Computed values

crystal	space group	theory	remark	result
O<sub>5</sub>Sn<sub>2</sub>Zn	C2/c	MACE-MPA-0 (machine-learned potential)	without LO-TO splitting	highest Γ-point phonon frequency 695 cm⁻¹
Ag<sub>2</sub>C<sub>2</sub>N<sub>2</sub>OS	Pm	SevenNet-l3i5+D3(BJ) (machine-learned potential)	-	incompressibility 16 GPa